Calculated properties

Q: What does r2SCAN+D3(BJ) give for MgAgPt3Si (R3m)?
A: The volume is 16 Å³ per atom.

Q: What does SCAN give for AlB2-type yttrium disilicide?
A: The E_f is -0.5 eV atom⁻¹.

Q: What does r²SCAN give for Pb2AsP (Amm2)?
A: The ρ_calc is 8.152 g/cm³, the average nearest-neighbor distance ⟨dNN⟩ is 2.778 angstrom, the lattice constant a is 16.94 angstrom, the lattice parameter b is 5.746 angstrom, the cell parameter along the c axis is 6.534 angstrom and the ⟨d⟩ from the Pb site to its 5 NNs is 2.868 angstrom.

Q: What does r²SCAN give for In4AlN5 (Cm) (-1% biaxial strain in the (001) plane)?
A: The longest In–X distance (X = first-shell neighbor) is 2.188 angstrom and the perpendicular strain ε⊥ along the (001) normal is 1.049 %.

Q: What does GGA-PBEsol give for BaSr4Mg4 (I4/mmm)?
A: The ρ_calc is 2.800 g/cm³, the average nearest-neighbor distance ⟨dNN⟩ is 3.431 angstrom, the lattice constant a is 12.40 angstrom, the cell parameter along the c axis is 4.513 angstrom and the ⟨d⟩ from the Mg site to its 12 NNs is 3.786 angstrom.

Task: estimate the WC result for BaCaN4 (C2) (+3% shear strain between [001] and [010]).
Answer: electronic DOS in a window of about ±0.2 eV centered on the Fermi energy 0.441 states/eV per atom

Q: What does r2SCAN+D3(BJ) give for 1T-platinum diselenide (P-3m1) (+3.6% shear strain between [1-100] and [11-20])?
A: The electronic DOS in a window of about ±0.2 eV centered on the Fermi energy is 0.160 states/eV per atom, the mean Fermi speed is 3.506 10⁵ m/s, the E_strain is 5.352 meV atom⁻¹ and the shear stress is 2.263 GPa.

Q: What does r²SCAN give for RuMo3 (P21/m)?
A: The electronic DOS in a window of about ±0.2 eV centered on the Fermi energy is 0.855 states/eV per atom.